{"formula": "Ga6AlIn5As3Sb9", "sg": "Cm", "xc": "r²SCAN", "enthalpy of mixing ΔH_mix from the R3m end members Ga₂Al₂AsSb₃ and Ga₂In₂AsSb₃ [meV/atom]": -2.438}